Compound  Space group  Method  Remark  Result
TaGe  P63/mmc  r2SCAN  -  lowest optical phonon at the zone centre (negative if imaginary) 43.63 cm⁻¹
VCsCl6  F-43m, no. 216  PBEsol  doubtful  hole mass (harmonic mean over directions) 2.137 m_e
SrCu2O3  Pmmn  LDA  -  density of states within about 0.4 eV of the Fermi level 0.299 states/eV per atom
ZrYSbO6  P-31c, no. 163  LDA  doubtful: it includes the strain energy of another functional's geometry  formation energy -3.06 eV per atom